Compound, Space group, Case, Functional, Result, experiment
Ga7AlAs8, Fmm2, "Fe substituting for Ga (site 1 of 3), 1 in 21", HSE06 hybrid DFT, computed max. energy gap near EF 1.110 eV; computed occupied-unoccupied gap 1.110 eV; net magnetic moment of the simulation cell (spin only) 5 μB; highest spin magnetic moment among all atomic sites 3.785 μB, -
CaGe2O5, P-1, "Cr substituting for Ca, 1 in 4", DFT (PBEsol), computed max. energy gap near EF 1.643 eV; computed occupied-unoccupied gap 0.000 eV, -
Al10MgO16, R3m, "neutral magnesium on the aluminum site (MgAl) (site 3 of 6), calculated in a cell of 27 atoms", WC, computed max. energy gap near EF 5.218 eV; computed occupied-unoccupied gap 0.000 eV, -
Sb2SnTe4, R-3m, "titanium dopant on an antimony site (TiSb), 1 in every 8 substituted", HSE06 hybrid DFT, computed max. energy gap near EF 0.558 eV; computed occupied-unoccupied gap 0.558 eV; net magnetic moment of the simulation cell (spin only) 1 μB; highest spin magnetic moment among all atomic sites 1.004 μB, -
Na2O2Zn, P21/c, "neutral oxygen self-interstitial (O_i), calculated in a cell of 40 atoms", HSE06 hybrid DFT, computed max. energy gap near EF 3.154 eV; computed occupied-unoccupied gap 3.154 eV, -
AlHfLiPt, F-43m, -, GW (G0W0@r2SCAN), computed max. energy gap near EF 1.858 eV; computed occupied-unoccupied gap 1.858 eV, -
geikielite (magnesium titanium trioxide), -, "tantalum dopant on a magnesium site (TaMg), 1 in every 14 substituted", r2SCAN0, computed max. energy gap near EF 3.623 eV; computed occupied-unoccupied gap 2.385 eV; net magnetic moment of the simulation cell (spin only) 3 μB; highest spin magnetic moment among all atomic sites 0.682 μB, undoped MgTiO3 (R-3): band gap 3.7 eV (298 K)
SbSe3Si, -, "neutral vacancy on the antimony sublattice (VSb) in a sheet, calculated in a cell of 30 atoms", HSE06 hybrid DFT, computed max. energy gap near EF 1.704 eV; computed occupied-unoccupied gap 0.000 eV, -